compound, symmetry, case, functional, remark, result
SrAu2O4, I41/a, interstitial He, DFT-r2SCAN, -, M_tot(host cell + one He atom) − M_tot(host cell) 0.00 Bohr magnetons
BaAu3Bi3, "P63/m, no. 176", -, DFT-r2SCAN, -, net spin moment 0.00 μB per atom
Fe5Si, "P-3m1, no. 164", -, r²SCAN+rVV10, 44% if the elements aren't told apart, fraction of the Wulff shape covered by the predominant {hkl} family 22 %
Al4C2SeS, "I-4, no. 82", -, "the study of doping limits (r²SCAN, against HSE06's band edges)", -, n-type doping limit below the CBM -0.85 eV; VBM-referenced Fermi energy at the hole-doping limit 1.14 eV